Simulation summary

* single Ti atom on free-standing ML 1H-WS₂ with one empty S column: HSE06+rVV10 on r2SCAN+rVV10 geometries (remark: the same calculation in r2SCAN+rVV10 missed its lab check) binding energy at the global-minimum site with respect to the free atom, positive if bound 4.38 eV, transition-state energy for penetration relative to the free atom -0.12 eV, energy relative to an adatom on the pristine sheet at its deepest site -2.73 eV, ΔE_TS for passing through the sheet (ref. adatom on pristine sheet) 1.53 eV
* one Ga atom on free-standing graphene with a divacancy: r2SCAN+rVV10 (remark: this method missed its lab check) binding energy at the global-minimum site with respect to the free atom, positive if bound 4.71 eV, transition-state energy for penetration relative to the free atom -1.71 eV, energy change on moving one Ga atom from the bulk to its most stable site -1.68 eV, E_f of the penetration transition state (μ_Ga = bulk Ga) 1.32 eV, energy relative to an adatom on the pristine sheet at its deepest site -3.73 eV, ΔE_TS for passing through the sheet (ref. adatom on pristine sheet) -0.73 eV